Calculations on Mg on Hf's site next to Ta on Hf's site in monoclinic HfO2 (P21/c) (charge 0, spin 1/2, about C1 symmetry, nucleus: Hf with 7 O at 2.04 to 2.23 Å, 2.23 Å from the atom with the most spin) with DD-PBE0 on HSE06 geometries (remark: this charge is never the stable one; the isotropic part lacks core polarization) yield a Hf-177 isotropic HFCC of -15.1 MHz and a dipolar ¹⁷⁷Hf hyperfine coupling constant T (A∥ = a_iso + 2T) of -0.70 MHz.